Calculated properties

Bis(N,N'-diisopropylacetamidinato)manganese adsorbed on a full inhibitor layer of (dimethylamino)trimethylsilane (bound by SiMe3(NMe2) + H* → SiC3H9* + C2H7N; 0.7 per nm²) on methyl-functionalized amorphous SiO2 (model of SiOCH) with 2.8 Si-CH3/nm² and 1.4 OH/nm² (1.45 nm² of surface per supercell) was studied in transition-state theory on r2SCAN+rVV10 (remark: not checked against measurements; one patch of a glass that a learned potential made; the slab may have a lower form; with estimated vibrations), where its k_B T² d ln k_des/dT for molecular desorption at 250 °C equals 0.86 eV, its log10(A_des / s⁻¹) for molecular desorption at 250 °C equals 20.0, its log10 of the rate constant for non-dissociative desorption in s⁻¹ at 150 °C equals 9.7, its log10 of the rate constant for non-dissociative desorption in s⁻¹ at 250 °C equals 11.7 and its log10 of the rate constant for non-dissociative desorption in s⁻¹ at 350 °C equals 13.0. Within transition-state theory on r2SCAN+rVV10, HfCl4 adsorbed on a full inhibitor layer of aniline (bound by aniline → aniline*; 3.3 per nm²) on a-HfO2 with 6.7 F/nm² (1.19 nm² of surface per supercell) (remark: not checked against measurements; one patch of a glass that a learned potential made; the slab has a lower form; with estimated vibrations) is found to have a k_B T² d ln k_des/dT for molecular desorption at 250 °C of 0.44 eV, a log10(A_des / s⁻¹) for molecular desorption at 250 °C of 16.5, a log10 of the rate constant for non-dissociative desorption in s⁻¹ at 150 °C of 11.2, a log10 of the rate constant for non-dissociative desorption in s⁻¹ at 250 °C of 12.3 and a log10 of the rate constant for non-dissociative desorption in s⁻¹ at 350 °C of 12.9. Within transition-state theory on optB88-vdW//r2SCAN+rVV10, (cyclopentadienyl)tris(dimethylamido)hafnium adsorbed on a full inhibitor layer of benzenethiol (bound by PhSH → C6H5S* + ½ H2; 1.9 per nm²) on Ru (0001), bare (1.57 nm² of surface per supercell) (remark: not checked against measurements; with estimated vibrations) is found to have a k_B T² d ln k_des/dT for molecular desorption at 250 °C of 0.92 eV, a log10 of the rate constant for non-dissociative desorption in s⁻¹ at 150 °C of 8.2, a log10 of the rate constant for non-dissociative desorption in s⁻¹ at 250 °C of 10.3 and a log10 of the rate constant for non-dissociative desorption in s⁻¹ at 350 °C of 11.7. MoCl5 adsorbed on a full inhibitor layer of phenylphosphonic acid (bound by PhPO3H2 → PC6H6O3* + ½ H2; 4.5 per nm²) on bare TiN(100) surface (1.78 nm² of surface per supercell) was studied in transition-state theory on r2SCAN+rVV10 (remark: not checked against measurements; each molecule is taken to wait as the bound ion; the adsorbed precursor is ionized, so this holds only at about one per cell; with estimated vibrations), where its k_B T² d ln k_des/dT for molecular desorption at 400 °C equals 1.80 eV, its log10(A_des / s⁻¹) for molecular desorption at 400 °C equals 16.8, its log10 of the rate constant for non-dissociative desorption in s⁻¹ at 250 °C equals -0.5, its log10 of the rate constant for non-dissociative desorption in s⁻¹ at 400 °C equals 3.4 and its log10 of the rate constant for non-dissociative desorption in s⁻¹ at 550 °C equals 5.8. H2O adsorbed on a full inhibitor layer of HCOOH (bound by HCOOH → CHO2* + ½ H2; 7.4 per nm²) on W (110), bare (1.48 nm² of surface per supercell) was studied in transition-state theory on rev-vdW-DF2//r2SCAN+rVV10 (remark: r2SCAN+rVV10 missed its lab check on layers' densities and losses), where its k_B T² d ln k_des/dT for molecular desorption at 250 °C equals 0.42 eV, its log10 of the rate constant for non-dissociative desorption in s⁻¹ at 150 °C equals 10.5, its log10 of the rate constant for non-dissociative desorption in s⁻¹ at 250 °C equals 11.5, its log10 of the rate constant for non-dissociative desorption in s⁻¹ at 350 °C equals 12.2 and its log10 of the rate constant for non-dissociative desorption in s⁻¹ at 450 °C equals 12.6.